- adsorbed Au monomer on Si(100)-(2×1) with one Cl at each end of every surface dimer: transition-state theory on HSE06//r²SCAN+rVV10 with r²SCAN+rVV10's prefactor (remark: the same calculation in r2SCAN+rVV10 missed its lab check on barriers; it lies within the top layers, so is no ordinary adatom) rate per path of hopping in the easiest direction (25 °C) 3e+10 s⁻¹
- alpha-Si3N4 (P31c, No. 159), Cr(Si) defect, 6c site, 4-fold coordinated by nitrogen, average site–N distance 1.74 Å: HSE06 (remark: less sure for a partly filled d or f shell; the host's gap may be too narrow; this method missed its lab check) transition level above valence band (+1/0) 0.36 eV, transition level below conduction band (+1/0) 5.77 eV, transition level above valence band (0/-1) 2.93 eV, transition level below conduction band (0/-1) 3.20 eV
- reactant complex of the gas-phase ligand exchange Al(CH3CH(CH3)O)(CH3)2 + BH3 → AlH(CH3)2 + BH2OCH(CH3)2, S = 0: PW6B95-D3(BJ)//ωB97X-D3(BJ) (remark: not checked against measurements) enthalpy at 298 K relative to the separated reactants -134.9 kJ/mol
- gas-phase reaction ZnI → Zn + I: a collision-limit estimate on ωB97M-V//PBE0-D3(BJ) (remark: not checked against measurements) log10 of an upper bound on the high-pressure rate constant in s⁻¹ (200 °C) 3.5, log10 of an upper bound on the high-pressure rate constant in s⁻¹ (300 °C) 5.3, log10 of an upper bound on the high-pressure rate constant in s⁻¹ (400 °C) 6.6
- the gas-phase dissociative electron attachment e⁻ + BMe2(CH2tBu) → BMe2⁻ + CH2tBu: PBE0-D3(BJ)//ωB97X-D3(BJ) (remark: not checked against measurements) thermochemical threshold energy at 0 K 4.20 eV
- substrate-free ZrO2 film with a thickness of 2 cation layers, cut parallel to the (111) plane of the polar Pca21 crystal, spontaneous polarization along c, positive termination takes up 1 OH⁻ and negative termination 1 H⁺, both per 46 Å²: HSE06 on r²SCAN+rVV10 geometries (remark: not checked against measurements; sensitive to the arrangement of H) vacuum level at the polarization's positive face minus that at its negative face 0.34 eV, change in ionisation energy from the bare film (from the bulk band edge, mean of both faces) -0.55 eV
- the fourth transition state in the aqueous oxidation of the Si-Si bond of Si(SiH3)2F-SiH3 (a cluster model of silicon) by HO2⁻, 3 further explicit waters, etchant at 1 mol/L, multistep oxidation; at this point: Si-O forms, Si-Si breaks, O-O breaks and H transfer: ωB97M-V/SMD//B3LYP-D4 Si-Si Wiberg bond order (bond to the leaving group) 0.68, intrinsic atomic orbital charge on the central Si 0.78 e, intrinsic atomic orbital charge on the leaving Si 0.28 e
- Ca- and Nb-codoped o-Hf0.5Zr0.5O2 (Pca2₁), Ca at 6.25% and Nb at 12.5% of the cation sublattice, zero stress, single Hf13Zr13Nb4Ca2O64 SQS, homogeneous polarization switching via the tetragonal phase: r²SCAN+rVV10 (remark: not checked against measurements; the tetragonal structure is no minimum here, so the path may pass by others) switching barrier 46.5 meV per formula unit, energy of the reversed state relative to the start, with the dopants left in place -17.1 meV per formula unit, spontaneous polarization (half the charge switched along c) 53.6 μC/cm²
- hafnon (HfSiO4), Si(Hf)–H(i) center, C1-symmetric defect with net charge +1: RPBE at r²SCAN's lattice bond length H-O (at the defect) 1.011 Å, distance H···O (to the nearest acceptor that the defect's H faces) 1.665 Å
- gas-phase reaction Ni(tmeda)Cl2 → Ni(CH3N(CH2)CH2CH2N(CH3)CH3)Cl + HCl, tmeda: tetramethylethylenediamine: RPBE//PBE0-D3(BJ) (remark: not checked against measurements; a ground state's spin is unsure) reaction enthalpy at 298 K 163.8 kJ/mol
- reaction Al(C2H5)Cl* → Al(C2H5)* + Cl* on RhAl(110): non-spin-polarized r²SCAN+rVV10//rev-vdW-DF2 in VASP (remark: the same calculation in rev-vdW-DF2 missed its lab check; these minima needn't be the lowest) forward barrier from the local minimum just before the transition state 0.042 eV, reverse barrier from the local minimum just after the transition state 0.166 eV
- TiN (Fm-3m), Pt on Ti's site at the top of the slip by 1/2[1-10] on (110): r2SCAN Bader charge of Pt (on the site nearest the fault plane) 0.15 e, distance from Pt to its nearest atom (on the site nearest the fault plane) 1.968 Å, Bader charge of Pt (far from the fault) 0.17 e, distance from Pt to its nearest atom (far from the fault) 2.013 Å, relaxation volume (far from the fault) 7.6 Å³
- Cu, Be(Cu) defect: RPBE (remark: the same calculation in PBEsol missed its lab check) relaxation volume -3.7 Å³, slope of the formation energy with tensile biaxial strain in the (111) plane 37 meV/%, slope of the formation energy with tensile strain under uniaxial stress along [100] 5 meV/%
- methylated a-SiO2 representing SiOCH, with surface densities of 2.8 nm⁻² for Si-CH3 and 1.4 nm⁻² for OH, reaction O-H* + Zr(NMe2)4 → O-Zr(NMe2)3* + HNMe2 (Zr(NMe2)4 = tetrakis(dimethylamido)zirconium), 1.45 nm² periodic slab, gas held at 10 Pa: transition-state theory on HSE06-D3(BJ)//r²SCAN+rVV10 (remark: not checked against measurements; an upper limit; one patch of a glass that a learned potential made; the slab may have a lower form) Arrhenius activation energy of desorption of the gaseous product (250 °C) 0.54 eV, log10 of the rate constant of desorption of the gaseous product in s⁻¹ (250 °C) 12.3
- 2H-WSe2 (P63/mmc), Cl on Se's site next to P on Se's site, 2H polytype, at the measured lattice, charge 0, atom: Cl with 3 W at 2.47 Å, part of the defect: r²SCAN ΔSCF (remark: such values missed their lab check, which had only other elements) core-level Cl 2p binding-energy shift (relative to Cl on Se's site at charge +1) -0.47 eV, initial-state part of the Cl 2p shift (relative to Cl on Se's site at charge +1) -0.47 eV, final-state (screening) part of the Cl 2p shift (relative to Cl on Se's site at charge +1) 0.00 eV
- RuAl (Pm-3m, No. 221), free-standing 1.48 nm thick (110) film, 7 monolayers: r2SCAN (remark: magnetic here, unlike the bulk, perhaps spuriously; functionals differ widely on its moments) density of states at the Fermi level 0.747 states/(eV atom)
- Ru (P63/mmc, No. 194), Pb(Ru) defect: LAK + defect scattering theory residual resistivity in the dilute limit (averaged over directions) 8.19 μΩ cm per at.%
- polar Pca2₁ phase of ZrO2 with 6.25 cat.% Ba and compensating vacancies on 3.12% of O sites, (001) film, in-plane biaxial strain -2%, a single quasi-random Zr30Ba2O62 configuration: r²SCAN+rVV10 mean Bader charge of Ba 1.53 e, mean Bader charge of Zr 2.67 e, mean Bader charge of O -1.34 e
- regular C-C bond near the SiO2/4H-SiC interface (polar faces, model 4), 1.1 Å into the 4H-SiC from interface 1, the Si face, (0001), of 4H-SiC against SiO2, total charge 0, reaction: C-C + HCl → C-Cl + H-C: HSE06 + transition-state theory with a kT/h prefactor (remark: one path at one site in one model; more than one step, with one saddle converged; not checked against measurements) log10 of the zero-point-corrected forward rate per second (at 125 °C) -43.9, log10 of the zero-point-corrected forward rate per second (at 400 °C) -20.4
- GaAs (F-43m, No. 216), Mn on Ga's site at the As core of the 30° Shockley partial, Burgers vector 1/6⟨112⟩, line along ⟨110⟩, glide plane (111), core structure: glide set, with its core atoms paired along the line, one defect per 16.0 Å of line: r2SCAN (remark: not checked against measurements) transition level above the bulk valence band (0/-1, in the bulk) 0.11 eV
- Σ49 (9-14)[11-2] symmetric tilt grain boundary in bcc W: RPBE (remark: not checked against measurements) work of separation 4.40 J/m²
- aqueous [Sc(NO3)(H2O)5]²⁺, pentagonal bipyramidal, singlet, ligand bound by 2 O; ligand, in any protonation state: nitrate: ωB97M-V/SMD//B3LYP-D4 with no outer waters Wiberg bond order from Sc to the ligand's O 0.31, lowest Wiberg bond order from Sc to water 0.33, highest Wiberg bond order from Sc to water 0.39
- MgO, H(i)–H(i) center, minimum-energy configuration at every charge state: HSE06 (remark: the pair may not be bound; not checked against measurements) relaxation volume (charge -2, Fermi level at the valence band top) 23.8 Å³, relaxation volume (charge -2, Fermi level at the conduction band bottom) 3.2 Å³, slope of the formation energy with tensile biaxial strain in the (001) plane (charge -2, Fermi level at the valence band top, minimum over orientations) -404 meV/%, slope of the formation energy with tensile biaxial strain in the (001) plane (charge -2, Fermi level at the valence band top, maximum over orientations) -305 meV/%, slope of the formation energy with tensile strain under uniaxial stress along [110] (charge -2, Fermi level at the valence band top, minimum over orientations) -196 meV/%, slope of the formation energy with tensile strain under uniaxial stress along [110] (charge -2, Fermi level at the valence band top, maximum over orientations) -145 meV/%
- NiSi (Pnma), interstitial N: r2SCAN relaxation volume (192-site supercell) 9.2 Å³, distance from the defect atom to the nearest Si atom 1.71 Å, Bader charge of the N defect atom -2.02 e
- aqueous cleavage of the Si-N bond of Si(NH2)2(OH)-NHSiH3 (a cluster model of silicon nitride) by NH2OH (by its O), 1 M etchant, 3 more waters treated explicitly, associative channel, distinct from the lowest-lying path found: r²SCAN-D4/SMD//B3LYP-D4 (remark: this method missed its lab check; ωB97M-V's Si-N barriers are far below those from measured etch rates) Gibbs energy barrier at 25 °C (largest rise from the reactants or any minimum reached first) 57.1 kJ/mol
- gaseous HfCl3(OSiMe3), name: trichloro(trimethylsiloxo)hafnium: binary-encounter-Bethe (BEB) theory on Hartree-Fock orbitals with an ωB97M-V threshold (remark: not checked against measurements; Hartree-Fock's electronic state may differ from DFT's) peak total electron-impact ionization cross section 24.9 Å², electron energy at the peak of the ionization cross section 74 eV
- SiH3(NiPr2) adsorbate on a hydroxylated monoclinic HfO2(-111) surface with terminal and bridging OH coverages of 2.3 and 2.3 per nm², respectively, coverage 0.76 × 10¹⁴ cm⁻², molecular state: rev-vdW-DF2//r²SCAN+rVV10 (remark: not checked against measurements) adsorption energy (negative if bound) -0.75 eV
- In2O3 (amorphous), O atom (bonded to 3 In; 3.50 Å from the defect) at interstitial H (charge +1; as a hydroxyl; nearest metals In at 2.7 Å, In at 2.7 Å, In at 2.7 Å, In at 2.8 Å and In at 2.9 Å): HSE06 on r²SCAN geometries (remark: such values missed their lab check; a learned potential made the glass) quadrupole coupling C_Q of ¹⁷O 3.65 MHz
- amorphous In-Ga oxide (In:Ga = 3:1), In atom (bonded to 5 O at 2.02 to 2.31 Å), defect-free, quenched sample 1: HSE06 on r²SCAN geometries (remark: such values missed their lab check, which had only other elements; a learned potential made the glass) quadrupole coupling C_Q of ¹¹⁵In 190 MHz
- Ge(100)(2×1) with two Br atoms per dimer (one on each Ge), etch step (*Ge)2(*GeBr)GeBr + HBr(g) → (*Ge)(*GeBr)GeBr2 + *GeH (HBr breaking the Ge-Ge back bond), cell area 1.28 nm²: r²SCAN+rVV10 (remark: this method missed its lab check on barriers; a higher saddle may lie on the way; a lower path may exist) activation barrier (from the adsorbed state) 1.76 eV, transition-state energy (relative to the separated reactants) 1.54 eV, reverse barrier 1.07 eV, overall barrier (largest rise from any state to a later one) 1.76 eV
- amorphous In-Zn mixed oxide with a molar In-to-Zn ratio of 5:1, O atom (bonded to 3 In and 1 Zn; 2.89 Å from the defect) at an O vacancy holding one H (charge -1; as H on metal; the missing O was bonded to 3 In; nearest metals In at 1.9 Å, In at 2.0 Å, In at 2.4 Å, In at 2.7 Å and Zn at 4.0 Å): HSE06 on r²SCAN geometries (remark: such values missed their lab check; a learned potential made the glass; the structure isn't a minimum in HSE06; it may ionize in a larger cell; metals trap two of the electrons, and in HSE06 such forms are almost never as stable as charge +1) quadrupole coupling C_Q of ¹⁷O 1.21 MHz
- bromine–gold neutral-atom pair in isolation, unrestricted formalism, lowest electronic state obtained: scalar-relativistic r²SCAN net number of unpaired spins (1.1 Å apart) 0.00, net number of unpaired spins (1.2 Å apart) 0.00, net number of unpaired spins (1.3 Å apart) 0.00, net number of unpaired spins (1.4 Å apart) 0.00, net number of unpaired spins (1.5 Å apart) 0.00, net number of unpaired spins (1.6 Å apart) 0.00